Computed values

Q: What does r2SCAN+rVV10 give for C14H10O2N2Cl2 (space group No. 2)?
A: The mean Bader basin volume (C) is 10.1 Å³, the mean Bader basin volume (H) is 5.6 Å³, the mean Bader basin volume (O) is 16.2 Å³, the mean Bader basin volume (N) is 12.0 Å³ and the mean Bader basin volume (Cl) is 29.7 Å³.

Task: estimate the r2SCAN+rVV10 result for La4P2STe (space group No. 10).
Answer: mean Bader basin volume (La) 23.0 Å³, mean Bader basin volume (P) 32.5 Å³, mean Bader basin volume (Te) 39.8 Å³ and mean Bader basin volume (S) 31.7 Å³

Task: estimate the r2SCAN+rVV10 result for Cs2Bi2ZnS5 (space group Pnma).
Answer: mean Bader basin volume (Cs) 37.6 Å³, mean Bader basin volume (Bi) 22.2 Å³, mean Bader basin volume (Zn) 13.3 Å³ and mean Bader basin volume (S) 31.7 Å³

Q: What does r2SCAN give for Ge2La3 (space group No. 127)?
A: The mean Bader basin volume (La) is 27.7 Å³ and the mean Bader basin volume (Ge) is 30.9 Å³.